{"compound": "bayerite H3AlO3", "space_group": "P21/c", "system": "-3% biaxial strain in the (100) plane, other dimensions held", "method": "PBE+D3(BJ)", "theoretical minimum direct band gap [eV]": 5.889}
{"compound": "MgZnSe2", "space_group": "Cm", "system": "-1.6% biaxial strain in the (100) plane", "method": "LAK", "theoretical minimum direct band gap [eV]": 3.077}
{"compound": "ordered Ge0.5Si0.5O2", "space_group": "P21/c", "system": "+1% uniaxial strain along [100]", "method": "HSE06@PBE", "theoretical minimum direct band gap [eV]": 4.658}
{"compound": "Ga2InP3", "space_group": "R3", "method": "revPBE", "theoretical minimum direct band gap [eV]": 0.765}
{"compound": "S2SeSn4Te", "space_group": "Pm", "system": "+1.2% biaxial strain in the (001) plane", "method": "HSE06@PBE", "remark": "doubtful: the step to a band edge, which was taken from another method's bands, may not hold here", "theoretical minimum direct band gap [eV]": 1.200}
{"compound": "wurtzite AlAs", "space_group": "P63mc", "method": "LDA", "theoretical minimum direct band gap [eV]": 1.643, "experiment": "AlAs (F-43m): smallest direct gap 2.9 eV (300 K)"}
{"compound": "vacancy-ordered double perovskite Cl6K2Ti", "space_group": "Fm-3m", "method": "GW (G₀W₀@PBE)", "theoretical minimum direct band gap [eV]": 4.635}
{"compound": "MoW2O9", "space_group": "Cmmm", "system": "+3% uniaxial strain along [001]", "method": "PBE0", "theoretical minimum direct band gap [eV]": 2.754}
{"compound": "LiNbO3", "space_group": "Amm2", "method": "PBE0", "theoretical minimum direct band gap [eV]": 5.512, "experiment": "LiNbO3 (R3c): smallest direct gap 4.0 eV (single crystal, 298 K, direct transition)"}
{"compound": "2H-I2Pb", "system": "-2.25% biaxial strain in the (0001) plane, other dimensions held", "method": "PBE0", "theoretical minimum direct band gap [eV]": 3.443, "experiment": "unstrained I2Pb (P-3m1): band gap 2.6 eV (300 K)"}
{"compound": "Li2NbO6Sb", "space_group": "R-3", "method": "HSE06", "theoretical minimum direct band gap [eV]": 4.731}
{"compound": "Ge2N2O", "space_group": "Cmc21", "system": "+2.4% uniaxial strain along [001], other dimensions held", "method": "HSE06@PBE", "theoretical minimum direct band gap [eV]": 3.894}
{"compound": "ordered Hf0.5Zr0.5Se2", "space_group": "P-3m1", "system": "+2% biaxial strain in the (0001) plane, other dimensions held", "method": "HSE06", "theoretical minimum direct band gap [eV]": 1.636}
{"compound": "ScCu2InO4", "space_group": "C2/m", "method": "r²SCAN0", "theoretical minimum direct band gap [eV]": 3.701}
{"compound": "4H-CGe", "space_group": "P63mc", "method": "GW (G₀W₀@PBEsol)", "theoretical minimum direct band gap [eV]": 4.168}
{"compound": "AlB2N3", "space_group": "Fmm2", "method": "PBE0@PBE", "theoretical minimum direct band gap [eV]": 5.654}